DFT results

LDA gives In2Bi2SSeTe4 (Cm) (remark: doubtful: it includes the strain energy of another functional's geometry) an E<sub>form</sub> of -0.26 eV/atom.
SevenNet-0 (machine-learned potential) predicts that ordered ScZrSe<sub>0.5</sub>S<sub>2.5</sub> (Pm) has a polycrystalline shear wave velocity of 2.605 km s⁻¹ and a θ<sub>D</sub>^el of 302.4 K.